DFT results

* NaPt(SO4)2 (C2/m): r2SCAN mean electron mass 3.70 electron masses
* Li3BaP2 (C2/m): r2SCAN energy above hull 5 meV/atom, cohesive energy 3.22 eV/atom, density 3.09 g/cm³
* Pt2Ga13 (P-1): r2SCAN mean Bader basin volume (Pt) 22.7 Å³, mean Bader basin volume (Ga) 17.4 Å³
* NaAc(CN2)2 (I422): r2SCAN distance to the next valence band 0.27 eV
* NaLiHgO2 (P3m1): r2SCAN hole mass (in the ab plane) 3.9 m_e, hole mass (along c) 8.3 m_e
* CrNb2O6 (P42/mnm): r2SCAN+U bulk over shear modulus 2.18, longitudinal sound speed 8.33 km/s, transverse sound speed 4.44 km/s, mean sound speed 4.97 km/s, Debye temperature 661 K, minimum lattice thermal conductivity 1.9 W/(m K)
* KNbOI4 (C2): r2SCAN+rVV10 shifted to the HSE06 gap theoretical onset above band gap 0.32 eV, onset of direct absorption at 10 per μm 1.92 eV, direct absorption at 589 nm 20 per μm, efficiency of an ideal solar cell 0.5 μm thick by direct absorption 22.7 %
* Ta2BSe2 (R-3m): r2SCAN+rVV10 bulk modulus 67 GPa
* C12H12Cl6Cu2Zr (P21/m): r2SCAN+rVV10 mean electron mass 4.90 electron masses
* AgHgCdCl5 (C2/c): r2SCAN+rVV10 field gradient Vzz (Ag) 10.5 ×10²¹ V/m², field gradient's asymmetry (Ag) 0.95, field gradient Vzz (Cd) -7.43 ×10²¹ V/m², field gradient's asymmetry (Cd) 0.14
* RhSbBr6 (C2): r2SCAN+rVV10 mean Bader basin volume (Rh) 14.6 Å³, mean Bader basin volume (Sb) 20.4 Å³, mean Bader basin volume (Br) 34.0 Å³
* ZrTaSn (P4/nmm): r2SCAN wavelength (dip in reflectance) 440 nm, reflectance (dip in reflectance) 48 %
* In5Ga2 (P4/mbm): r2SCAN colour CIELAB (L*) 97, colour CIELAB (a*) 0.00, colour CIELAB (b*) 0.00, colour CIELAB (C*) 0.00
* CuP2O6 (C2/c): r2SCAN elastic constant (C11) 51.7 GPa, elastic constant (C12) 34.3 GPa, elastic constant (C13) 38.6 GPa, elastic constant (C22) 169 GPa, elastic constant (C23) 57.8 GPa, elastic constant (C33) 114 GPa
* Rb2Y2ZrS6 (C2/m): r2SCAN + SOC valence spin splitting 0.00 meV, valence spin splitting coefficient α 0.00 eV Å, conduction spin splitting 0.00 meV, conduction spin splitting coefficient α 0.00 eV Å
* Fe2Ir (Cmcm): r2SCAN colour CIELAB (L*) 77, colour CIELAB (a*) 2, colour CIELAB (b*) 1, colour CIELAB (C*) 2
* CeH2CP2O6 (C2/m): r2SCAN+U electron density of states mass 35 m_e, effective density of conduction states at 300 K 5.3e+21 per cm³, distance to the next conduction band 0.00 eV, hole mass 3.2 m_e, hole density of states mass 7.8 m_e, effective density of valence states at 300 K 5.5e+20 per cm³
* Mg3Rh3Ga (Cmmm): r2SCAN field gradient Vzz (Ga) 5.05 ×10²¹ V/m², field gradient's asymmetry (Ga) 0.51, quadrupole coupling size (Ga) 20.9 MHz, highest NQR line (Ga) 10.9 MHz
* NiPdAg (P4/nmm): r2SCAN mean Bader charge (Ni) 0.16 e, mean Bader charge (Pd) -0.23 e, mean Bader charge (Ag) 0.07 e
* K2AgNpO6 (I4/mmm): r2SCAN (remark: Its Ag is formally divalent, but has no moment here. Opposed spins weren't tried, and may lie lower and have a far wider gap, so this state and its values may be false) electron mass (in the ab plane) 1.4 m_e
* C2H5ClZn (Pbca): r2SCAN+rVV10 electrons per atom (filled shells, Zn 3d) 10, band centre from the valence band top (filled shells, Zn 3d) -5.65 eV, electrons per atom (filled shells, C 2p) 3.5, band centre from the valence band top (filled shells, C 2p) -3.37 eV, electrons per atom (filled shells, H 1s) 0.7, band centre from the valence band top (filled shells, H 1s) -4.34 eV
* Pr3Si2O8Cl (C2/c): r2SCAN volume 14.4 Å³ per atom
* Sr2CuZn4Ga3 (P-4m2): r2SCAN electrons per atom (filled shells, Cu 3d) 9.8, band centre from the Fermi level (filled shells, Cu 3d) -2.95 eV, electrons per atom (filled shells, Zn 3d) 10, band centre from the Fermi level (filled shells, Zn 3d) -7.45 eV, electrons per atom (filled shells, Ga 4s) 1.6, band centre from the Fermi level (filled shells, Ga 4s) -6.30 eV
* C11H10O2 (P21): r2SCAN+rVV10 electrons per atom (filled shells, C 2p) 2.8, band centre from the valence band top (filled shells, C 2p) -5.51 eV, electrons per atom (filled shells, H 1s) 0.6, band centre from the valence band top (filled shells, H 1s) -6.43 eV, electrons per atom (filled shells, O 2p) 4.4, band centre from the valence band top (filled shells, O 2p) -5.61 eV
* anilite (Cu7S4): r2SCAN elastic constant (C11) 129 GPa, elastic constant (C12) 65.2 GPa, elastic constant (C13) 79.5 GPa, elastic constant (C22) 127 GPa, elastic constant (C23) 77.0 GPa, elastic constant (C33) 111 GPa
* C10H4N2S2 (P-1): r2SCAN+rVV10 mean Bader basin volume (C) 10.6 Å³, mean Bader basin volume (H) 5.7 Å³, mean Bader basin volume (N) 21.8 Å³, mean Bader basin volume (S) 22.7 Å³
* C13H14CdCl2N2 (P2/c): r2SCAN+rVV10 mean Bader charge (N) -1.20 e, mean Bader charge (H) 0.16 e, mean Bader charge (Cd) 1.21 e, mean Bader charge (C) 0.03 e, mean Bader charge (Cl) -0.70 e
* Na3Sc3VO8 (R-3m): r2SCAN+U nearest neighbours (V–O) 1.97 Å, nearest neighbours (Sc–O) 2.10 Å, nearest neighbours (Na–O) 2.41 Å
* SrBi6O4(PO4)4 (P-1): r2SCAN shifted to the HSE06 gap refractive index at 589 nm (at 31° from b) 2.02, refractive index at 589 nm (at 61° from c) 2.07, refractive index at 589 nm (at 33° from c) 2.07
* Co3NiAl4 (P4/mmm): r2SCAN states at the Fermi level 0.29 per eV per atom
* La2YCuS5 (Pnma): r2SCAN bulk modulus 81 GPa
* C2H6AlCl3Se (Pbcm): r2SCAN + SOC valence spin splitting 0.00 meV, valence spin splitting coefficient α 0.00 eV Å, conduction spin splitting 0.00 meV, conduction spin splitting coefficient α 0.00 eV Å